Task: estimate the r2SCAN result for orthorhombic intermetallic Ba2Pd2Cu (space group No. 71).
Answer: 450 nm reflectance 43 %, 550 nm reflectance 40 %, 633 nm reflectance 46 % and 650 nm reflectance 48 %

Task: estimate the r2SCAN result for orthorhombic AgP4N7 (space group No. 31).
Answer: average electron effective mass 1.30 m₀

Q: What does r2SCAN give for hexagonal calcium molybdenum nitride CaMoN2 (space group No. 194)?
A: The electron DOS mass mde is 2.9 m₀, the effective density of states at the conduction band edge at 300 K is 1.2e+20 cm^-3, the splitting between the lowest and second-lowest conduction bands is 0.00 eV, the mh is 0.26 m₀, the hole density-of-states effective mass is 0.32 m₀ and the valence band effective density of states Nv at 300 K is 4.6e+18 cm^-3.

Task: estimate the r²SCAN+rVV10 shifted to the HSE06 gap result for tetragonal Ba3GeO (space group No. 140).
Answer: refractive index perpendicular to the c axis at 589 nm 3.30 and refractive index nc at 589 nm 3.35

Q: What does r2SCAN give for rhombohedral intermetallic Sc4NiPd2Ag (space group No. 166)?
A: The interband ε2 at 0.5 eV is 39, the interband ε2 at 0.75 eV is 13, the interband ε2 at 1 eV is 14, the interband ε2 at 1.25 eV is 9.4, the interband ε2 at 1.5 eV is 5.9 and the interband ε2 at 2 eV is 6.8.

Task: estimate the r2SCAN result for tetragonal intermetallic Sc2IrPd (space group No. 123).
Answer: interband ε2 at 3 eV 6.4 and interband ε2 at 5 eV 14

Task: estimate the r2SCAN result for tetragonal intermetallic HfRuPdGa (space group No. 119).
Answer: ħω_p 4.79 eV, square root of the mean-square Fermi velocity 7.50 ×10⁵ m/s, product of electrical resistivity ρ and carrier mean free path λ 16.2 ×10⁻¹⁶ Ω m², minimum plasma energy ħω_p 1.74 eV, maximum plasma frequency 7.92 eV and resistivity × MFP along the best axis 6.02 ×10⁻¹⁶ Ω m²

Task: estimate the r²SCAN + SOC result for TaWMn4 (space group P-3m1).
Answer: magnetocrystalline anisotropy K 7.29 MJ/m³ and magnetocrystalline energy 0.94 meV per magnetic atom